| formula | case | functional | remark | additional specific resistance due to the solute [fΩ m²] | RA [fΩ m²] | mean electron reflection probability [%] | Landauer conductance per unit cross-sectional area [×10¹⁵ S/m²] |
|---|---|---|---|---|---|---|---|
| solute H at the Σ11 (113) [1-10] symmetric tilt boundary of a bcc Mo bicrystal | at interstitial sites, 1.01 atoms nm⁻² of solute | r2SCAN + Landauer transport | this method missed its lab check on pure metals' clean boundaries; may not be converged | -0.009 | 0.849 | 50.9 | 0.5990 |